* beta-gallium sesquioxide [C2/m], complex of carbon replacing oxygen and germanium replacing gallium (CO–GeGa), charge -1, on the O site with 4 Ga at 1.87 to 2.07 Å and the Ga site with 4 O at 1.84 to 1.87 Å, atom: Ga with 1 C at 1.95 Å and 5 O at 1.96 to 2.23 Å, 1.9 Å from the defect: r2SCAN ΔSCF (remark: such values missed their lab check, which had only other elements) ΔE_B(Ga 2p) relative to the same site in the perfect lattice -1.11 eV, Ga 2p binding energy minus its site-averaged value in the defect-free lattice -1.15 eV, initial-state contribution to the Ga 2p core-level shift relative to the same site in the perfect crystal -0.83 eV, final-state term of the Ga 2p CLS (referenced to the equivalent site in the defect-free bulk) -0.28 eV